crystal; space group; method; result
CsRbTlAlS₄; C2/c, #15; HSE06; "theoretical minimum direct band gap 2.55 eV; theoretical SOC-corrected band gap 2.56 eV"
Cs₂Rh₃Se₄; Fmmm, #69; a learned potential, harmonic, on a structure that the potential relaxed and DFT didn't; "MLIP-predicted lowest ω_opt(Γ) (< 0 if imaginary) -82 cm^-1; highest zone-centre mode wavenumber from an ML force field neglecting LO/TO splitting 253 cm^-1; lowest cell-doubling zone-boundary phonon frequency (MLIP, imaginary modes shown as negative) -82 cm^-1; imaginary soft-mode frequency from an ML potential (most negative value, 0 if none) -82 cm^-1; MLIP maximum phonon frequency 256 cm^-1"